orthorhombic Ga4 La1 Sc2 [Immm] / r²SCAN / abs(CQ) for Sc 8.87 MHz / highest zero-field quadrupole resonance frequency of the Sc nuclei 1.90 MHz
orthorhombic CrVO4 [Cmcm] / r2SCAN+U / abs(CQ) for V 2.46 MHz / highest zero-field quadrupole resonance frequency of the V nuclei 0.526 MHz
LiBe2PH2 [P21/m] / r²SCAN / abs(CQ) for Be 0.275 MHz / highest zero-field quadrupole resonance frequency of the Be nuclei 0.138 MHz / electric field gradient (EFG) Vzz at phosphorus nuclei 0.36 ×10²¹ V/m² / electric field gradient asymmetry η at the phosphorus nucleus 0.98
Zr2Pd2Cu [P4/mbm] / r²SCAN / abs(CQ) for Pd 174 MHz / highest zero-field quadrupole resonance frequency of the Pd nuclei 49.6 MHz / electric field gradient (EFG) Vzz at copper nuclei 2.85 ×10²¹ V/m² / electric field gradient asymmetry η at the copper nucleus 0.00 / abs(CQ) for Cu 15.2 MHz / highest zero-field quadrupole resonance frequency of the Cu nuclei 7.59 MHz
NbNiIr [P63/mmc] / r²SCAN / abs(CQ) for Ni 5.05 MHz / highest zero-field quadrupole resonance frequency of the Ni nuclei 2.53 MHz
rhombohedral Ca1 Cr1 O12 P3 Ti1 [R3c] / r2SCAN+U / abs(CQ) for Cr 1.75 MHz / highest zero-field quadrupole resonance frequency of the Cr nuclei 0.873 MHz / electric field gradient (EFG) Vzz at titanium nuclei -0.082 ×10²¹ V/m² / electric field gradient asymmetry η at the titanium nucleus 0.00 / abs(CQ) for Ti 0.488 MHz / highest zero-field quadrupole resonance frequency of the Ti nuclei 0.105 MHz
monoclinic Ac1 Al1 Ba1 Se4 [P2_1/m] / r2SCAN+rVV10 / abs(CQ) for Al 1.79 MHz / highest zero-field quadrupole resonance frequency of the Al nuclei 0.527 MHz / electric field gradient (EFG) Vzz at actinium nuclei -18.4 ×10²¹ V/m² / electric field gradient asymmetry η at the actinium nucleus 0.93
orthorhombic Nb3 Ru2 V1 [Cmmm] / r²SCAN / abs(CQ) for Ru 38.0 MHz / highest zero-field quadrupole resonance frequency of the Ru nuclei 11.4 MHz
VNi8B2 [C2/m] / r²SCAN / abs(CQ) for B 0.346 MHz / highest zero-field quadrupole resonance frequency of the B nuclei 0.183 MHz
monoclinic As4 Hf2 Ni1 Pd3 Zr1 [Pm] / r²SCAN / abs(CQ) for Ni 4.18 MHz / highest zero-field quadrupole resonance frequency of the Ni nuclei 2.26 MHz
monoclinic As1 Bi2 N1 Sr6 [P2_1/c] / r2SCAN+rVV10 / abs(CQ) for As 13.7 MHz / highest zero-field quadrupole resonance frequency of the As nuclei 7.72 MHz / electric field gradient (EFG) Vzz at nitrogen nuclei -0.43 ×10²¹ V/m² / electric field gradient asymmetry η at the nitrogen nucleus 0.81 / abs(CQ) for N 0.212 MHz / highest zero-field quadrupole resonance frequency of the N nuclei 0.202 MHz
MnSb2N4H8S4 [C2/c] / r2SCAN+rVV10 / abs(CQ) for Sb 339 MHz / highest zero-field quadrupole resonance frequency of the Sb nuclei 97.9 MHz
orthorhombic Cu1 Hf1 Sn1 Zn1 [Pmmm] / r²SCAN / abs(CQ) for Cu 13.6 MHz / highest zero-field quadrupole resonance frequency of the Cu nuclei 6.95 MHz / electric field gradient (EFG) Vzz at zinc nuclei 4.78 ×10²¹ V/m² / electric field gradient asymmetry η at the zinc nucleus 0.62 / abs(CQ) for Zn 14.1 MHz / highest zero-field quadrupole resonance frequency of the Zn nuclei 3.97 MHz
hexagonal C1 S1 Sc1 Zr1 [P-6m2] / r²SCAN / abs(CQ) for Zr 5.04 MHz / highest zero-field quadrupole resonance frequency of the Zr nuclei 1.51 MHz / electric field gradient (EFG) Vzz at carbon nuclei 0.46 ×10²¹ V/m² / electric field gradient asymmetry η at the carbon nucleus 0.00
ZrNbTe3 [C2/m] / r2SCAN+rVV10 / abs(CQ) for Nb 43.6 MHz / highest zero-field quadrupole resonance frequency of the Nb nuclei 7.00 MHz
orthorhombic Al1 Rh3 Sc2 [Cmmm] / r²SCAN / abs(CQ) for Al 3.61 MHz / highest zero-field quadrupole resonance frequency of the Al nuclei 1.02 MHz
rhombohedral La1 Mg1 Pd4 Zn2 [R-3m] / r²SCAN / abs(CQ) for Mg 0.552 MHz / highest zero-field quadrupole resonance frequency of the Mg nuclei 0.166 MHz / electric field gradient (EFG) Vzz at zinc nuclei 3.77 ×10²¹ V/m² / electric field gradient asymmetry η at the zinc nucleus 0.00 / abs(CQ) for Zn 11.1 MHz / highest zero-field quadrupole resonance frequency of the Zn nuclei 3.34 MHz
orthorhombic Al1 In2 Pd3 Zr3 [Amm2] / r²SCAN / abs(CQ) for Al 1.90 MHz / highest zero-field quadrupole resonance frequency of the Al nuclei 0.534 MHz
tetragonal Ga1 N1 Ti1 Y2 [P4/mmm] / r²SCAN / abs(CQ) for N 1.17 MHz / highest zero-field quadrupole resonance frequency of the N nuclei 0.874 MHz
tetragonal Cr1 Ga1 Zn2 [P4/mmm] / r²SCAN / abs(CQ) for Zn 6.81 MHz / highest zero-field quadrupole resonance frequency of the Zn nuclei 1.99 MHz / electric field gradient (EFG) Vzz at gallium nuclei 4.43 ×10²¹ V/m² / electric field gradient asymmetry η at the gallium nucleus 0.19 / abs(CQ) for Ga 18.3 MHz / highest zero-field quadrupole resonance frequency of the Ga nuclei 9.21 MHz
rhombohedral F1 Hf1 N1 [R-3m] / r²SCAN / abs(CQ) for N 0.210 MHz / highest zero-field quadrupole resonance frequency of the N nuclei 0.157 MHz / electric field gradient (EFG) Vzz at fluorine nuclei 2.68 ×10²¹ V/m² / electric field gradient asymmetry η at the fluorine nucleus 0.00
tetragonal Ca2 In1 Rh4 Sn3 [P-4m2] / r²SCAN / abs(CQ) for In 34.1 MHz / highest zero-field quadrupole resonance frequency of the In nuclei 5.68 MHz
tetragonal S1 Sb2 Sc2 Sr2 [I4/mmm] / r2SCAN+rVV10 / abs(CQ) for Sc 31.9 MHz / highest zero-field quadrupole resonance frequency of the Sc nuclei 6.70 MHz / electric field gradient (EFG) Vzz at antimony nuclei -2.06 ×10²¹ V/m² / electric field gradient asymmetry η at the antimony nucleus 0.00 / abs(CQ) for Sb 27.0 MHz / highest zero-field quadrupole resonance frequency of the Sb nuclei 8.10 MHz
tetragonal Ir2 La1 Ti1 Zn1 [I-4m2] / r²SCAN / abs(CQ) for Ti 4.50 MHz / highest zero-field quadrupole resonance frequency of the Ti nuclei 0.964 MHz / electric field gradient (EFG) Vzz at zinc nuclei 0.96 ×10²¹ V/m² / electric field gradient asymmetry η at the zinc nucleus 0.00 / abs(CQ) for Zn 2.84 MHz / highest zero-field quadrupole resonance frequency of the Zn nuclei 0.853 MHz